{"compound": "Ga2Al4As2PSb3", "space_group": "No. 6", "method": "RPBE+D3", "calculated largest energy gap near the Fermi level [eV]": 0.448, "calculated gap between the highest occupied and lowest unoccupied levels [eV]": 0.448}